Simulation summary

- Ag/Ir(110) (single adatom): transition-state theory on PBEsol (remark: the same calculation in r2SCAN+rVV10 missed its lab check on barriers) hop frequency per pathway in the second easiest direction at 25 °C 2.9e-05 s⁻¹, hop frequency per pathway in the second easiest direction at 100 °C 0.076 s⁻¹, hop frequency per pathway in the second easiest direction at 250 °C 600 s⁻¹, hop frequency per pathway in the second easiest direction at 400 °C 88000 s⁻¹
- Mn/Al(110) (single adatom): transition-state theory on PBEsol with r2SCAN+rVV10's prefactor (remark: the same calculation in r2SCAN+rVV10 missed its lab check on barriers; the adatom is metastable, as it's lower once it enters or rearranges the surface) hop frequency per pathway in the second easiest direction at 25 °C 1.9e-13 s⁻¹, hop frequency per pathway in the second easiest direction at 100 °C 2.5e-08 s⁻¹, hop frequency per pathway in the second easiest direction at 250 °C 0.016 s⁻¹, hop frequency per pathway in the second easiest direction at 400 °C 28 s⁻¹
- single In adatom on clean Si(100)-p(2×2) with buckled dimers: transition-state theory on r2SCAN+rVV10 (remark: this method missed its lab check on barriers; may depend on the cell and k-mesh) hop frequency per pathway in the second easiest direction at 25 °C 5.4e+06 s⁻¹, hop frequency per pathway in the second easiest direction at 100 °C 7.4e+07 s⁻¹, hop frequency per pathway in the second easiest direction at 250 °C 1.5e+09 s⁻¹, hop frequency per pathway in the second easiest direction at 400 °C 7.8e+09 s⁻¹
- a single Ni adatom on W(211): transition-state theory on r2SCAN+rVV10 with PBEsol's prefactor (remark: this method missed its lab check on barriers; the program warned about an electronic state; the slab's magnetism may be an artefact) hop frequency per pathway in the second easiest direction at 25 °C 1.4e-09 s⁻¹, hop frequency per pathway in the second easiest direction at 100 °C 2.7e-05 s⁻¹, hop frequency per pathway in the second easiest direction at 250 °C 2.0 s⁻¹, hop frequency per pathway in the second easiest direction at 400 °C 980 s⁻¹
- single magnesium adatom on a bare InAs(110) surface: transition-state theory on HSE06//r2SCAN+rVV10 with r2SCAN+rVV10's prefactor (remark: the same calculation in r2SCAN+rVV10 missed its lab check on barriers; the adatom is metastable, as it's lower once it enters or rearranges the surface) hop frequency per pathway in the second easiest direction at 25 °C 3.3e-06 s⁻¹, hop frequency per pathway in the second easiest direction at 100 °C 0.017 s⁻¹, hop frequency per pathway in the second easiest direction at 250 °C 280 s⁻¹, hop frequency per pathway in the second easiest direction at 400 °C 61000 s⁻¹
- single magnesium adatom on a bare AlN(10-10) surface: transition-state theory on PBEsol with r2SCAN+rVV10's prefactor (remark: the same calculation in r2SCAN+rVV10 missed its lab check on barriers) hop frequency per pathway in the second easiest direction at 25 °C 0.087 s⁻¹, hop frequency per pathway in the second easiest direction at 100 °C 73 s⁻¹, hop frequency per pathway in the second easiest direction at 250 °C 160000 s⁻¹, hop frequency per pathway in the second easiest direction at 400 °C 1.2e+07 s⁻¹
- F/Mo(211) (single adatom): transition-state theory on RPBE with r2SCAN+rVV10's prefactor (remark: the same calculation in r2SCAN+rVV10 missed its lab check on barriers) hop frequency per pathway in the second easiest direction at 25 °C 1.2e-06 s⁻¹, hop frequency per pathway in the second easiest direction at 100 °C 0.0075 s⁻¹, hop frequency per pathway in the second easiest direction at 250 °C 150 s⁻¹, hop frequency per pathway in the second easiest direction at 400 °C 38000 s⁻¹
- a single F adatom on bare rutile TiO2(110): transition-state theory on PBEsol with r2SCAN+rVV10's prefactor (remark: the same calculation in r2SCAN+rVV10 missed its lab check on barriers; depends on the slab's thickness) hop frequency per pathway in the second easiest direction at 25 °C 2.8e-36 s⁻¹, hop frequency per pathway in the second easiest direction at 100 °C 1.4e-26 s⁻¹, hop frequency per pathway in the second easiest direction at 250 °C 1.7e-15 s⁻¹, hop frequency per pathway in the second easiest direction at 400 °C 2.3e-09 s⁻¹
- single manganese adatom on a bare GaN(10-10) surface: transition-state theory on HSE06//r2SCAN+rVV10 (remark: the same calculation in r2SCAN+rVV10 missed its lab check on barriers; the adatom is metastable, as it's lower once it enters or rearranges the surface; the prefactor is assumed, and may be tenfold off) hop frequency per pathway in the second easiest direction at 25 °C 1e-10 s⁻¹, hop frequency per pathway in the second easiest direction at 100 °C 4.8e-06 s⁻¹, hop frequency per pathway in the second easiest direction at 250 °C 1.1 s⁻¹, hop frequency per pathway in the second easiest direction at 400 °C 1100 s⁻¹
- lone Pt adatom on bare wurtzite ZnO(10-10): transition-state theory on PBEsol with r2SCAN+rVV10's prefactor (remark: the same calculation in r2SCAN+rVV10 missed its lab check on barriers; the adatom is metastable, as it's lower once it enters or rearranges the surface) hop frequency per pathway in the second easiest direction at 25 °C 6.9e-11 s⁻¹, hop frequency per pathway in the second easiest direction at 100 °C 2.3e-06 s⁻¹, hop frequency per pathway in the second easiest direction at 250 °C 0.34 s⁻¹, hop frequency per pathway in the second easiest direction at 400 °C 250 s⁻¹
- Ge/Rh(110) (single adatom): transition-state theory on PBEsol (remark: the same calculation in r2SCAN+rVV10 missed its lab check on barriers) hop frequency per pathway in the second easiest direction at 25 °C 8e-10 s⁻¹, hop frequency per pathway in the second easiest direction at 100 °C 1.6e-05 s⁻¹, hop frequency per pathway in the second easiest direction at 250 °C 1.3 s⁻¹, hop frequency per pathway in the second easiest direction at 400 °C 690 s⁻¹
- single magnesium adatom on a bare InP(110) surface: transition-state theory on HSE06//r2SCAN+rVV10 with r2SCAN+rVV10's prefactor (remark: the same calculation in r2SCAN+rVV10 missed its lab check on barriers; the adatom is metastable, as it's lower once it enters or rearranges the surface) hop frequency per pathway in the second easiest direction at 25 °C 1.7e-08 s⁻¹, hop frequency per pathway in the second easiest direction at 100 °C 0.00024 s⁻¹, hop frequency per pathway in the second easiest direction at 250 °C 12 s⁻¹, hop frequency per pathway in the second easiest direction at 400 °C 5100 s⁻¹
- Cr/Cu(110) (single adatom): transition-state theory on RPBE with r2SCAN+rVV10's prefactor (remark: the same calculation in r2SCAN+rVV10 missed its lab check on barriers) hop frequency per pathway in the second easiest direction at 25 °C 4.4e-05 s⁻¹, hop frequency per pathway in the second easiest direction at 100 °C 0.11 s⁻¹, hop frequency per pathway in the second easiest direction at 250 °C 890 s⁻¹, hop frequency per pathway in the second easiest direction at 400 °C 130000 s⁻¹
- a single Ge adatom on Ru(10-10): transition-state theory on r2SCAN+rVV10 with PBEsol's prefactor (remark: this method missed its lab check on barriers; the slab's magnetism may be an artefact) hop frequency per pathway in the second easiest direction at 25 °C 2.4e-08 s⁻¹, hop frequency per pathway in the second easiest direction at 100 °C 0.00026 s⁻¹, hop frequency per pathway in the second easiest direction at 250 °C 10 s⁻¹, hop frequency per pathway in the second easiest direction at 400 °C 3500 s⁻¹